NiCl2 (10-14), reaction Ni(CF3COO)* + Cl* → Ni vacancy + NiCl(CF3COO)(g) at a top Ni atom (originally bonded to 5 Cl), A = 1.44 nm² per surface cell; ωB97M-V//r2SCAN+rVV10 (remark: not checked against measurements); energy to desorb the etch product 3.43 eV
β-ZrF4 (100) surface, reaction Zr(OiPr)3* + F* → Zr vacancy + ZrF(OiPr)3(g) at a top Zr atom (originally bonded to 6 F), A = 1.54 nm² per surface cell; HSE06-D3(BJ)//r2SCAN+rVV10 (remark: not checked against measurements; a state may be metastable); energy to desorb the etch product 3.60 eV
CaF2 (111), reaction Ca(hfac)2* → Ca vacancy + Ca(hfac)2(g) at a top Ca atom (originally bonded to 7 F), A = 1.52 nm² per surface cell; RPBE//r2SCAN+rVV10 (remark: not checked against measurements); energy to desorb the etch product 1.20 eV
YF3 (010), reaction YH2* + F* → Y vacancy + YH2F(g) at a top Y atom (originally bonded to 8 F), A = 1.66 nm² per surface cell; rev-vdW-DF2//r2SCAN+rVV10 (remark: not checked against measurements); energy to desorb the etch product 5.82 eV
clean α-Al2O3(0001), reaction Al(Me2amd)3* + 3 H* (on O) → Al vacancy holding 3 H + Al(Me2amd)3(g) (Me2amd = N,N'-dimethylacetamidinate) at a top Al atom (originally bonded to 3 O), A = 1.37 nm² per surface cell; ωB97M-V//r2SCAN+rVV10 (remark: not checked against measurements; a state may be metastable); energy to desorb the etch product 4.53 eV
non-crystalline HfO2 with 6.7 F atoms per square nanometre, reaction Hf(OCH3)* + 3 F* → Hf vacancy + HfF3(OCH3)(g) at a top Hf atom (originally bonded to 5 F and 1 O), A = 1.19 nm² per surface cell; r2SCAN+rVV10 (remark: not checked against measurements; one patch of a glass that a learned potential made; the surface is metastable, as it has a lower form); energy to desorb the etch product 4.64 eV
SrF2 (111), reaction Sr(OCH3)* + F* → Sr vacancy + SrF(OCH3)(g) at a top Sr atom (originally bonded to 7 F), A = 1.29 nm² per surface cell; HSE06-D3(BJ)//r2SCAN+rVV10 (remark: not checked against measurements); energy to desorb the etch product 6.54 eV
amorphous-phase AlF3, reaction Al(Me2amd)* + 2 F* → Al vacancy + AlF2(Me2amd)(g) (Me2amd = N,N'-dimethylacetamidinate) at a top Al atom (originally bonded to 5 F), A = 1.39 nm² per surface cell; ωB97M-V//r2SCAN+rVV10 (remark: not checked against measurements; one site of one small amorphous model); energy to desorb the etch product 3.84 eV
fivefold site of ScF3(100), reaction Sc(OCH3)3* → Sc vacancy + Sc(OCH3)3(g) at a top Sc atom (originally bonded to 5 F), A = 1.62 nm² per surface cell; RPBE//r2SCAN+rVV10 (remark: not checked against measurements; a state may be metastable; the vacancy's form may be peculiar to r2SCAN+rVV10); energy to desorb the etch product 3.39 eV
β-ZrF4(100) with one added ZrF4 unit, reaction Zr(PMe3)2* + 4 F* → ZrF4(PMe3)2(g) at the added Zr atom (originally bonded to 6 F), 1.54 nm² cell; rev-vdW-DF2//r2SCAN+rVV10 (remark: not checked against measurements; a state may be metastable); energy to desorb the etch product 2.31 eV
fluorinated (-111) surface of monoclinic ZrO2 with 18.0 F atoms per nm², reaction ZrH2* + 2 F* → Zr vacancy + ZrH2F2(g) at a top Zr atom (originally bonded to already come out onto the surface, 6.4 Å from its site, and has 6 F), rebuilt surface, 1.33 nm² simulation cell; rev-vdW-DF2//r2SCAN+rVV10 (remark: not checked against measurements; includes a rearrangement of the surface; the surface has many rebuilt forms, and lower ones may exist; the surface is metastable, as it has a lower form); energy to desorb the etch product 2.53 eV
HfF4(100) carrying one additional HfF4 formula unit, reaction Hf(PMe3)* + 4 F* → HfF4(PMe3)(g) at the added Hf atom (originally bonded to 6 F), A = 1.52 nm² per surface cell; ωB97M-V//r2SCAN+rVV10 (remark: not checked against measurements); energy to desorb the etch product 2.72 eV
bare wurtzite ZnO(10-10), reaction Zn(CH3COO)2* + 2 H* (on O) → Zn vacancy holding 2 H + Zn(CH3COO)2(g) at a top Zn atom (originally bonded to 3 O), 1.34 nm² cell; HSE06-D3(BJ)//r2SCAN+rVV10 (remark: not checked against measurements; a state may be metastable); energy to desorb the etch product 3.70 eV
Co(0001) surface with an adatom, reaction CoCl2(TMEDA)* → CoCl2(TMEDA)(g) (TMEDA = tetramethylethylenediamine) at the added Co atom (originally bonded to 3 Co), A = 1.31 nm² per surface cell; r2SCAN+rVV10 (remark: not checked against measurements; a ligand lies nearer to the terrace than to the adatom; a state may be metastable); energy to desorb the etch product 3.51 eV
β-PbF2 (111) surface, reaction Pb(hfac)* + F* → Pb vacancy + PbF(hfac)(g) at a top Pb atom (originally bonded to 7 F), A = 1.35 nm² per surface cell; HSE06-D3(BJ)//r2SCAN+rVV10 (remark: not checked against measurements; the vacancy's form may be peculiar to r2SCAN+rVV10); energy to desorb the etch product 3.02 eV
LaF3 (0001), reaction La(hfac)2* + F* → La vacancy + LaF(hfac)2(g) at a top La atom (originally bonded to 9 F), A = 1.33 nm² per surface cell; RPBE//r2SCAN+rVV10 (remark: not checked against measurements; a state may be metastable); energy to desorb the etch product 0.24 eV